DFT results

tetragonal TbAgTe2 (100) surface in No. 113, 13.9 Å thick film
functional: HSE06
remark: not the ground state
net magnetization: 1.50 Bohr magnetons per atom

YMnFeGe2, (100) film, about 8 Å thick, with Cu for the outermost Mn
functional: HSE06
net magnetization: 0.90 Bohr magnetons per atom

cubic Fe3As (111) surface in No. 221, 8.3 Å thick film
functional: HSEsol
net magnetization: 2.17 Bohr magnetons per atom

orthorhombic ScCoH3 (100) surface in No. 63, 5.2 Å thick film
functional: LDA
net magnetization: 0.07 Bohr magnetons per atom

tetragonal MgHoSn (100) surface in No. 139, 4.4 Å thick film
functional: PBEsol
net magnetization: 1.17 Bohr magnetons per atom

trigonal MnIr3Al2 (10-10) surface in No. 164, 3.7 Å thick film
functional: optB88-vdW
net magnetization: 0.54 Bohr magnetons per atom

EuZnSbF, slab model of the (100) surface, thickness: approx. 8 Å
functional: PBEsol
net magnetization: 1.75 Bohr magnetons per atom

trigonal SrCoAsO6 (11-20) surface in No. 149, 4.9 Å thick film
functional: r2SCAN
net magnetization: 0.22 Bohr magnetons per atom

FePt2Au, slab model of the (11-20) surface, ~8 Å thick, outermost Au replaced by Ag
functional: r2SCAN
net magnetization: 1.00 Bohr magnetons per atom

BaCo2N2, (101) film, about 8 Å thick (on the ordered crystal's own axes), with Cu for the outermost Co
functional: PBEsol
net magnetization: 0.12 Bohr magnetons per atom

monoclinic Na3VBr6 (100) surface in No. 5, 10.1 Å thick film
functional: PBEsol
net magnetization: 0.20 Bohr magnetons per atom

trigonal CoAs2O6 (11-20) surface in No. 162, 4.8 Å thick film
functional: r2SCAN
remark: not the ground state
net magnetization: 0.33 Bohr magnetons per atom